Compound  Space group  Theory  Result
CrRhPt2  I-4m2  r2SCAN  Cr 3d projected DOS at the Fermi level (states/eV per Cr atom) 0.89; Rh 4d projected DOS at the Fermi level (states/eV per Rh atom) 1.30; Pt 5d projected DOS at the Fermi level (states/eV per Pt atom) 0.84
Bi4Pd6Ca  P-6m2, no. 187  r2SCAN  Ca 3d projected DOS at the Fermi level (states/eV per Ca atom) 0.32; Pd 4d projected DOS at the Fermi level (states/eV per Pd atom) 0.28; Bi 6s projected DOS at the Fermi level (states/eV per Bi atom) 0.062; Bi 6p projected DOS at the Fermi level (states/eV per Bi atom) 0.50
Ni2In-type CoMnSi  P63/mmc, no. 194  r2SCAN  Mn 3d projected DOS at the Fermi level (states/eV per Mn atom) 0.37; Co 3d projected DOS at the Fermi level (states/eV per Co atom) 0.59; Si 3p projected DOS at the Fermi level (states/eV per Si atom) 0.15
SnFe3Ta2  P63/mmc, no. 194  r2SCAN  Ta 5d projected DOS at the Fermi level (states/eV per Ta atom) 0.96; Fe 3d projected DOS at the Fermi level (states/eV per Fe atom) 0.62; Sn 5s projected DOS at the Fermi level (states/eV per Sn atom) 0.009; Sn 5p projected DOS at the Fermi level (states/eV per Sn atom) 0.13
Rh2V3  I4/mmm, no. 139  r2SCAN  V 3d projected DOS at the Fermi level (states/eV per V atom) 1.02; Rh 4d projected DOS at the Fermi level (states/eV per Rh atom) 0.98
Rh4ScCa2As3  P-4m2, no. 115  r2SCAN  Ca 3d projected DOS at the Fermi level (states/eV per Ca atom) 0.27; Sc 3d projected DOS at the Fermi level (states/eV per Sc atom) 0.45; Rh 4d projected DOS at the Fermi level (states/eV per Rh atom) 0.42; As 4s projected DOS at the Fermi level (states/eV per As atom) 0.037; As 4p projected DOS at the Fermi level (states/eV per As atom) 0.33
AlZnCuRu  Pmmm, no. 47  r2SCAN  Ru 4d projected DOS at the Fermi level (states/eV per Ru atom) 0.59; Cu 3d projected DOS at the Fermi level (states/eV per Cu atom) 0.097; Zn 3d projected DOS at the Fermi level (states/eV per Zn atom) 0.014; Al 3p projected DOS at the Fermi level (states/eV per Al atom) 0.27
Ca2AuSn2  C2/m  r2SCAN  Ca 3d projected DOS at the Fermi level (states/eV per Ca atom) 0.23; Au 5d projected DOS at the Fermi level (states/eV per Au atom) 0.076; Sn 5s projected DOS at the Fermi level (states/eV per Sn atom) 0.018; Sn 5p projected DOS at the Fermi level (states/eV per Sn atom) 0.37